Computed values

CrNi2Ir [Pmmn]
functional: r2SCAN meta-GGA
magnetic moment per atom: 0.0 μB/atom

KNi2O4 [P21/m]
functional: r2SCAN+U
remark: the magnetic order is undecided
magnetic moment per atom: 0.1 μB/atom

c-zirconia (111) surface
functional: r2SCAN meta-GGA
E_vac − E_VBM: 7.2 eV

BaLa2Mn3N6 [C2]
functional: r2SCAN meta-GGA
remark: the crystal is unstable
energy required to liberate one N2 molecule: 0.85 eV per molecule

BiTa2S7 [P-1]
functional: r2SCAN+rVV10
heat of formation: -0.8 eV/atom

CuFeNbO6 [P21]
functional: r2SCAN+U
magnetic moment per atom: 0.0 μB/atom

SrCu2O3 [Cmmm]
functional: r2SCAN+U
ρ_calc: 5.50 g/cm^3
E_compound − E_competing phases: 10 meV per atom

Co15Ni2Pd [P-62m]
functional: r2SCAN meta-GGA
G: 93 GPa
elastic modulus: 244 GPa

Ca4MgO5 [C2/m]
functional: r2SCAN+U
ρ_calc: 3.40 g/cm^3

Sc2WTe5 [P1]
functional: r2SCAN+rVV10
ρ_calc: 6.66 g/cm^3
E_compound − E_competing phases: 48 meV per atom
E_coh: 4.56 eV/atom
Fermi-level density of states: 0.27 per eV per atom

VB2O4 [P21]
functional: r2SCAN+U
ρ_calc: 3.90 g/cm^3

MgZnBe4N4 [R3m]
functional: r2SCAN meta-GGA
G: 130 GPa
elastic modulus: 320 GPa

CoGe7 [R-3m], compare: mixture
functional: BEEF-vdW against the same mixture relaxed again
reaction energy for formation from competing phases with the BEEF-vdW functional: 53 meV per atom

Cs2SrFeI5F [Cm]
functional: r2SCAN+U
G: 10 GPa
elastic modulus: 25 GPa

YBiO4 (11-1) surface [P2/c]
functional: r2SCAN meta-GGA
E_vac − E_VBM: 7.1 eV

GaSbPo2 (10-14) surface [R-3m]
functional: r2SCAN+D4
specific surface energy: 0.3 J m-2

ScMg3TiSb4 [P3m1]
functional: r2SCAN+rVV10
largest atomic magnetic moment: 0.32 Bohr magnetons
saturation magnetic polarisation Js: 0.00 T
spin polarization ratio at the Fermi energy (absolute value): 4 %

YRu3P4 [P21/m]
functional: r2SCAN+rVV10
ρ_calc: 7.19 g/cm^3
E_compound − E_competing phases: 245 meV per atom
E_coh: 5.56 eV/atom
Fermi-level density of states: 0.42 per eV per atom

Mn4O7 [P-1]
functional: r2SCAN+U
G: 82 GPa
elastic modulus: 208 GPa

Ba4TiAs4 [P-43n]
functional: HSE06 hybrid DFT
computed minimum direct band gap: 1.64 eV
computed band gap in the presence of spin-orbit coupling: 1.57 eV

CoGa2TiO6 [Pnnm]
functional: r2SCAN+U
largest atomic magnetic moment: 2.62 Bohr magnetons
saturation magnetic polarisation Js: 0.00 T
min(E_non-FM) − EFM: -1.2 meV per magnetic atom

rock-salt cobalt(II) oxide
functional: r2SCAN+U
ρ_calc: 6.43 g/cm^3
E_compound − E_competing phases: -68 meV per atom
expt.: density 6.45 g/cm³ (halite, calculated from molar volume)

Ta6Ni7Sn7 [R3]
functional: r2SCAN meta-GGA
magnetic moment per atom: 0.0 μB/atom

MgWAg2 [Fm-3m]
functional: r2SCAN meta-GGA
heat of formation: 0.7 eV/atom